Task: estimate the hybrid DFT (HSE06) result for Cs3NbSe4 (space group I-43m).
Answer: formation energy per atom -1.25 eV per atom

Task: estimate the DFT (r2SCAN) result for NaSmO2 (space group I41/amd).
Answer: formation energy per atom -2.96 eV per atom